First-principles data

Zr5Zn2Sn intermetallic (space group Fmmm), neutral Sn vacancy, 32-atom cell / HSE06 / DOS within ~0.4 eV of E_F 1.000 states/eV per atom